Calculated properties

At the LAK on r2SCAN geometries level, a Zn atom (bonded to 4 O; 3.97 Å from the defect) at an O vacancy holding two H (charge +2; as one H on metal and a hydroxyl; the missing O was bonded to 1 In, 1 Ga and 1 Zn; nearest metals Zn at 1.9 Å, Ga at 2.0 Å, In at 2.5 Å, Ga at 2.7 Å and Ga at 3.1 Å) in amorphous form of InGaZnO4 (remark: such values missed their lab check; a learned potential made the glass) shows a ⁶⁷Zn quadrupole coupling constant (C_Q) of 30.4 MHz.